DFT results

When CaCdGe2N4 (I-4) is calculated with r²SCAN, the mass density is 5.52 g cm⁻³ and the formation energy ΔEcp relative to the most competing phases is 16 meV per atom. We ran r²SCAN on V4SiC3 (P6_3/mmc) and found that its mass density is 5.52 g cm⁻³, its formation energy ΔEcp relative to the most competing phases is 66 meV per atom, its cohesive energy (E_coh) is 6.34 eV atom⁻¹ and its N(EF) is 0.71 per eV per atom. We ran r²SCAN on SrO2·8H2O (P2/c) and found that its mass density is 1.99 g cm⁻³, its formation energy ΔEcp relative to the most competing phases is 37 meV per atom and its cohesive energy (E_coh) is 3.66 eV atom⁻¹. Measurements on SrO2(H2O)8 (P4/mcc) find a density of 1.951 g/cm³. When NiNb7V7AsO32 (P1) is calculated with r2SCAN+U, the mass density is 5.40 g cm⁻³ and the formation energy ΔEcp relative to the most competing phases is 48 meV per atom. We ran r²SCAN on Lu12Zr11PO41N (Cm) and found that its mass density is 6.20 g cm⁻³, its formation energy ΔEcp relative to the most competing phases is 138 meV per atom and its cohesive energy (E_coh) is 7.20 eV atom⁻¹. We ran r2SCAN+rVV10 on ordered TiRu2Sn0.4Si0.6 (C2/m) and found that its mass density is 9.35 g cm⁻³, its formation energy ΔEcp relative to the most competing phases is 24 meV per atom and its cohesive energy (E_coh) is 6.48 eV atom⁻¹. We ran r²SCAN on Li4BaAl6O12 (I-43m) and found that its mass density is 2.79 g cm⁻³, its formation energy ΔEcp relative to the most competing phases is 213 meV per atom and its cohesive energy (E_coh) is 5.65 eV atom⁻¹. We ran r²SCAN on Si4B4O7N4H2 (Pm) and found that its mass density is 1.83 g cm⁻³, its formation energy ΔEcp relative to the most competing phases is 18 meV per atom and its cohesive energy (E_coh) is 6.17 eV atom⁻¹. We ran r²SCAN on PdTi8As4Te8 (R-3m) and found that its mass density is 6.38 g cm⁻³, its formation energy ΔEcp relative to the most competing phases is 20 meV per atom, its cohesive energy (E_coh) is 4.27 eV atom⁻¹ and its N(EF) is 0.49 per eV per atom. When Nd15Al16O48 (R32) is calculated with r²SCAN, the mass density is 6.59 g cm⁻³, the formation energy ΔEcp relative to the most competing phases is 49 meV per atom and the N(EF) is 0.17 per eV per atom. We ran r²SCAN on Fe3Rh4Al (Im-3m) and found that its mass density is 9.42 g cm⁻³, its cohesive energy (E_coh) is 5.39 eV atom⁻¹ and its N(EF) is 0.582 per eV per atom. When Cs2HfO3 (Cmce) is calculated with r²SCAN, the mass density is 5.53 g cm⁻³, the formation energy ΔEcp relative to the most competing phases is 77 meV per atom and the cohesive energy (E_coh) is 5.33 eV atom⁻¹.